{"compound": "MgAl", "space_group": "Fd3̄m, no. 227", "method": "PET-OMat-S (machine-learned potential)", "formation energy [eV atom⁻¹]": 0.07}
{"compound": "NbSSe", "space_group": "R3m, no. 160", "method": "PET-MAD-S 1.6 (machine-learned potential)", "remark": "doubtful: it includes the strain energy of another functional's geometry", "formation energy [eV atom⁻¹]": -1.09}
{"compound": "Mg6SnSb", "space_group": "Amm2", "method": "LDA", "formation energy [eV atom⁻¹]": -0.07}
{"compound": "H₂CdO₂", "space_group": "P3m1, no. 156", "method": "r²SCAN+D4", "formation energy [eV atom⁻¹]": -0.99, "experiment": "H2CdO2 (hexagonal, P-3m1): formation enthalpy = -561 kJ/mol (298 K)"}